Calculated properties

According to DFT-HSE06, a two-dimensional (2D) nanosheet of WSeTe (space group #59) (2 monolayers) has a conduction band minimum below the vacuum level of 3.61 eV.
At the DFT-r2SCAN level, Si substituting for C in Cr23C6 (space group Fm-3m) (1 in 6) shows a N(E) within ~0.4 eV of EF of 0.826 states/eV per atom.
According to DFT-HSE06, Ge replacing Sn (GeSn) in AgSn2Sb (space group #166) (on 1 of 14 sublattice sites) has a N(E) within ~0.4 eV of EF of 0.368 states/eV per atom.
At the DFT-r2SCAN level, V2MoGe6 (space group #21) shows an a-axis lattice constant of 4.805 Å, a cell parameter along the b axis of 8.323 Å and a unit-cell parameter c of 6.593 Å.
At the SevenNet-l3i5+D3(BJ) (machine-learned potential) level, neutral antisite Sc on the Y sublattice (ScY) (site 1 of 2) in Y2Sc2In3N7 (space group #160) (42-atom cell, chemical potentials of the pure elements) shows a formation enthalpy of -0.37 eV.
According to PET-OMAD-S (machine-learned potential), CaPtZn3 (space group #63) has an incompressibility of 79 GPa.
According to DFT-r2SCAN, a TiPt(110) slab (space group #123) (17.7 Å thin film) has a surface energy of 2.29 J m⁻².
At the PET-OMat-S (machine-learned potential) level, SnPb5S3Se3 (space group #8) shows a highest zone-center phonon frequency of the computed cell of 198.5 cm⁻¹.
At the PET-OMat-S (machine-learned potential) level, Sr4PbS5 (space group #87) shows a wavenumber of the lowest-lying optical phonon at the Brillouin zone centre (negative if imaginary) of 13.76 cm⁻¹.
According to DFT (LDA), a neutral missing In atom (VIn) (site 2 of 5) in In5Ga2As7 (space group #160) (42-atom host supercell) (remark: doubtful: the moment doesn't fit the electron count, so bands are partly filled on this k-mesh) has a net magnetic moment of the simulation cell (spin only) of 0.675 μB and a largest single-site spin moment (m_max) of 0.169 μB.
When CdSe (hexagonal, P63mc) is measured, the electron affinity is 4.95 eV. According to HISS, a CdSe(100) slab (space group #59) (8.6 Å thin film) has a conduction band minimum below the vacuum level of 4.07 eV.
At the PBEsol+D3 level, an ordered In0.5Al0.5Sb(11-20) slab (space group #160) (11.2 Å thin film) (remark: doubtful: it includes the strain energy of another functional's geometry) shows a surface energy of 0.67 J m⁻².
At the DFT-PBEsol level, CuIn4 (space group #125) shows a wavenumber of the lowest-lying optical phonon at the Brillouin zone centre (negative if imaginary) of 43.83 cm⁻¹.
According to DFT-r2SCAN, neutral antisite Bi on the Cu sublattice (BiCu) in Cs5CuBi2 (space group #166) (32-atom host supercell) has a largest single-site spin moment (m_max) of 0.369 μB.
According to r²SCAN+rVV10, Zn replacing Al (ZnAl) (next to 6 Al and 6 Mn) in MnAl2 (space group #63) (on 1 of 24 sublattice sites) (remark: not the ground state; doubtful: it includes the strain energy of another functional's geometry) has a substitution energy E_sub of 0.37 eV.
According to DFT-r2SCAN, a BaPtAl2(11-20) slab (space group #160) (8.7 Å thin film) has a vacuum work function of 3.04 eV.
According to DFT-HSE06, BaAgBi (space group #187) has a calculated band gap of 0.00 eV.
At the DFT-PBEsol level, Cl replacing O (ClO) (site 1 of 3) in La4Ni3O8 (space group #69) (on 1 of 16 sublattice sites) (remark: doubtful) shows a substitution energy E_sub of 2.87 eV.
At the DFT-HSE06 level, Pb replacing Tl (PbTl) (site 1 of 2) in FrTl3I4 (space group #65) (on 1 of 12 sublattice sites) shows a calculated largest energy gap near the Fermi level of 3.197 eV and a calculated energy separation between the highest filled and lowest empty states of 0.000 eV.
According to DFT-PBEsol, BaSrO2 (space group P-6m2) has an atomic volume of 18.2 Å³ per atom.
According to DFT-r2SCAN, Sn2Si5C4Ge3 (space group Cm) has an incompressibility of 120 GPa.
At the DFT-r2SCAN level, a Zr4NiBi2(101) slab (space group #140) (6.9 Å thin film) shows a N(E) within ~0.2 eV of EF of 0.982 states/eV per atom.
At the DFT-HSE06 level, ordered Zr0.5Ti0.5GeO4 (space group #82) shows a modulus of rigidity (Hill average) of 79.59 GPa, a VRH-averaged elastic modulus E of 213.6 GPa, an E_mix (ref. ZrGeO4 and TiGeO4, both I41/a) of 18.82 meV/atom, a Poisson's ratio (Hill) of 0.342, a vL (polycrystal) of 7.567 km/s and a S-wave velocity of the polycrystalline material of 3.712 km/s.
According to DFT-PBEsol, Tl substituting for In (site 2 of 3) in Ag3CuIn4Te8 (space group P-4) (1 in 8) has a substitution energy E_sub of 0.63 eV.